Computed values

[rev-vdW-DF2] α-cristobalite SiO2(101) with 4.9 single silanols per nm², band of the O-H stretch of weakly hydrogen-bonded OH bonded to Si (the higher in wavenumber of 2 such; one mode per cell) at the reacting site after the step O-H* + MoCl5 → O-MoCl4* + HCl, 1.6 nm² cell (remark: the product may have lower forms): average length of the stretching bonds = 0.977 angstrom
[PBEsol] β-phase Si₃N₄ (0001) surface with areal densities of 6.0 NH₂/nm² and 6.0 NH/nm², band of the symmetric N-H stretch of NH2 bonded to Si (one mode per cell) at the reacting site after the step N-H* + Hf(NEtMe)4 → N-Hf(NEtMe)3* + HNEtMe, supercell cross-section 1.5 nm² (remark: the product may have lower forms): average length of the stretching bonds = 1.024 angstrom